Calculated properties

We ran HSE06 on a (001) film of Au3Ag6In2 (slab thickness of about 10 Å, indexed in the ordered cell, Ag atoms nearest the surface replaced with Co) and found that its density of states N(E) averaged over approximately EF ± 0.2 eV is 0.231 states/eV per atom, its spin polarization P close to the Fermi level is 1.05 % and its maximum site-projected spin moment is 1.966 μB.